Computed values

* Pd4Mg (121) surface (space group I4/m), slab: large: RPBE adsorption energy of H by RPBE -0.44 eV, adsorption energy of O by RPBE 1.04 eV, adsorption energy of H less that of O by RPBE -1.47 eV
* Cr4LiN5 (-131) surface (space group P-1), slab: large: RPBE adsorption energy of H by RPBE -0.54 eV, adsorption energy of Cl by RPBE -0.49 eV, adsorption energy of H less that of Cl by RPBE -0.04 eV
* In3Ni (001) surface (space group Cm): RPBE (remark: relaxed again to a volume 8% larger than its try's) adsorption energy of H by RPBE -0.03 eV
* Zn4Au3Pt5 (001) surface (space group P2/m): RPBE adsorption energy of H by RPBE -0.10 eV, adsorption energy of S by RPBE -0.14 eV, adsorption energy of H less that of S by RPBE 0.04 eV